Ni2MgO4 [I41/amd], magnesium-site calcium (CaMg), 1 of 4 replaced by r²SCAN => lattice constant a 5.625 Å, lattice constant c 9.052 Å, mean distance from the doped site to its 4 nearest neighbours 2.144 Å, change in volume per atom 3.394 %
MgBaSi(010) surface [Pnma], 11.9 Å thick film by PBEsol => electron affinity 2.93 eV